First-principles data

r2SCAN run on tetragonal Ra2ZnGe2O7 (P-421m) finished: Zn 3d electron count per atom (filled states) = 9.9, VBM-referenced center of mass of the occupied Zn 3d partial DOS = -3.79 eV, Ge 4s electron count per atom (filled states) = 0.5, VBM-referenced center of mass of the occupied Ge 4s partial DOS = -6.57 eV, Ge 4p electron count per atom (filled states) = 1.0, VBM-referenced center of mass of the occupied Ge 4p partial DOS = -3.53 eV
r2SCAN+rVV10 run on triclinic C18H18Bi2Br6S4 (P-1) finished: S 3p electron count per atom (filled states) = 4.0, Br 4p electron count per atom (filled states) = 5.4, VBM-referenced center of mass of the occupied Br 4p partial DOS = -2.05 eV
r2SCAN+rVV10 run on orthorhombic Ba5Bi2AsO (Cmc21) finished: Ba 5p electron count per atom (filled states) = 5.9, Ba 5p-band center vs. EF (occupied states) = -13.10 eV, Bi 6s electron count per atom (filled states) = 1.9, Bi 6s-band center vs. EF (occupied states) = -9.54 eV, Bi 6p electron count per atom (filled states) = 4.6, Bi 6p-band center vs. EF (occupied states) = -0.90 eV
r2SCAN+U run on K2Ba2NpO6 (C2/m) finished: Np 5f electron count per atom (filled states) = 3.6, VBM-referenced center of mass of the occupied Np 5f partial DOS = -1.04 eV, O 2p electron count per atom (filled states) = 4.9, VBM-referenced center of mass of the occupied O 2p partial DOS = -1.50 eV
r2SCAN run on tetragonal LaGdO2Te (I4mm) finished: La 5d electron count per atom (filled states) = 1.4, VBM-referenced center of mass of the occupied La 5d partial DOS = -3.57 eV, La 4f electron count per atom (filled states) = 0.2, VBM-referenced center of mass of the occupied La 4f partial DOS = -2.76 eV, Gd 5d electron count per atom (filled states) = 1.4, VBM-referenced center of mass of the occupied Gd 5d partial DOS = -3.58 eV
r2SCAN+rVV10 run on monoclinic C7H6CuIN4 (C2) finished: H 1s electron count per atom (filled states) = 0.6, VBM-referenced center of mass of the occupied H 1s partial DOS = -7.59 eV, I 5p electron count per atom (filled states) = 5.6, VBM-referenced center of mass of the occupied I 5p partial DOS = -2.43 eV
r2SCAN run on tetragonal thorium osmium platinum silicide (Th2OsPt3Si4) (P-4m2) finished: Pt 5d electron count per atom (filled states) = 8.8, Pt 5d-band center vs. EF (occupied states) = -4.81 eV, Si 3p electron count per atom (filled states) = 2.8, Si 3p-band center vs. EF (occupied states) = -4.22 eV
r2SCAN run on Ba3Ir2Ga3 (Cmcm) finished: Ga 4p electron count per atom (filled states) = 2.4, Ga 4p-band center vs. EF (occupied states) = -2.46 eV
r2SCAN run on monoclinic rubidium lanthanum palladium oxide (RbLaPdO3) (C2/m) finished: Rb 4p electron count per atom (filled states) = 5.9, VBM-referenced center of mass of the occupied Rb 4p partial DOS = -10.69 eV, La 5d electron count per atom (filled states) = 1.2, VBM-referenced center of mass of the occupied La 5d partial DOS = -3.15 eV, La 4f electron count per atom (filled states) = 0.2, VBM-referenced center of mass of the occupied La 4f partial DOS = -2.09 eV
r2SCAN run on BiSc(BO3)2 (R-3) finished: Bi 6s electron count per atom (filled states) = 1.9, VBM-referenced center of mass of the occupied Bi 6s partial DOS = -8.21 eV, Bi 6p electron count per atom (filled states) = 1.2, VBM-referenced center of mass of the occupied Bi 6p partial DOS = -4.22 eV, Sc 3d electron count per atom (filled states) = 1.1, VBM-referenced center of mass of the occupied Sc 3d partial DOS = -3.59 eV
r2SCAN+rVV10 run on hexagonal barium lanthanum gold antimonide (BaLaAu2Sb2) (P63/mmc) finished: Ba 5p electron count per atom (filled states) = 6.0, Ba 5p-band center vs. EF (occupied states) = -13.89 eV, La 5d electron count per atom (filled states) = 2.2, La 5d-band center vs. EF (occupied states) = -2.67 eV, La 4f electron count per atom (filled states) = 0.2, La 4f-band center vs. EF (occupied states) = -2.31 eV
r2SCAN run on tetragonal Rh-In-Sn compound Rh4In3Sn (I4/mmm) finished: Rh 4d electron count per atom (filled states) = 8.5, Rh 4d-band center vs. EF (occupied states) = -2.64 eV, In 5s electron count per atom (filled states) = 1.0, In 5s-band center vs. EF (occupied states) = -7.13 eV, In 5p electron count per atom (filled states) = 2.0, In 5p-band center vs. EF (occupied states) = -4.36 eV
r2SCAN run on orthorhombic Zr5Ge2As2 (Cmce) finished: As 4s electron count per atom (filled states) = 1.5, As 4s-band center vs. EF (occupied states) = -11.74 eV, As 4p electron count per atom (filled states) = 3.7, As 4p-band center vs. EF (occupied states) = -3.81 eV
r2SCAN run on tetragonal V-Al compound V2Al5 (P4/mbm) finished: V 3d electron count per atom (filled states) = 4.0, V 3d-band center vs. EF (occupied states) = -1.80 eV, Al 3p electron count per atom (filled states) = 2.2, Al 3p-band center vs. EF (occupied states) = -3.47 eV
r2SCAN+rVV10 run on monoclinic cesium rubidium silver chloride (CsRbAgCl3) (P21/m) finished: Cs 5p electron count per atom (filled states) = 6.0, VBM-referenced center of mass of the occupied Cs 5p partial DOS = -6.38 eV, Rb 4p electron count per atom (filled states) = 6.0, VBM-referenced center of mass of the occupied Rb 4p partial DOS = -8.63 eV, Ag 4d electron count per atom (filled states) = 9.9, VBM-referenced center of mass of the occupied Ag 4d partial DOS = -1.78 eV
r2SCAN run on orthorhombic lanthanum platinum germanide (La3Pt4Ge4) (Immm) finished: La 5d electron count per atom (filled states) = 2.0, La 5d-band center vs. EF (occupied states) = -2.65 eV, La 4f electron count per atom (filled states) = 0.2, La 4f-band center vs. EF (occupied states) = -1.99 eV, Pt 5d electron count per atom (filled states) = 9.0, Pt 5d-band center vs. EF (occupied states) = -3.64 eV